Calculated properties

formula  space group  case  method  peak n-type ZT at 600 K with the lattice thermal conductivity scaled from 300 K
SbSe  P21/m  temperature: 300  derived from AMSET without the carriers' screening of phonons (r2SCAN's bands fitted to HSE06's, with spin-orbit coupling), and from the phonons' Boltzmann equation (r2SCAN+rVV10)  0.68
TlIn3S3  Pnnm, no. 58  temperature: 300  derived from AMSET without the carriers' screening of phonons (r2SCAN's bands fitted to HSE06's, with spin-orbit coupling), and from the phonons' Boltzmann equation (r2SCAN)  0.52